DFT results

Formula	System	Theory	ΔE_elec (quartet − doublet) [eV]
gaseous Cr(C2Me2)(CO)4⁺	doublet, cation of: (2-butyne)tetracarbonylchromium	PBE0-D3(BJ)//ωB97X-D3(BJ)	0.45
gaseous Ru(CO)(tBu-dad)⁻	doublet, anion of: carbonyl(1,4-di-tert-butyl-1,4-diazabutadiene)ruthenium	ωB97M-V//ωB97X-D3(BJ)	0.19
gaseous CoH(cod)⁻	doublet, anion of: (1,5-cyclooctadiene)hydridocobalt	PBE0-D3(BJ)//ωB97X-D3(BJ)	0.19